{"compound": "Sr₂LuBiO₆", "space_group": "P2₁/c", "method": "DFT-r2SCAN", "formation enthalpy [eV per atom]": -2.67}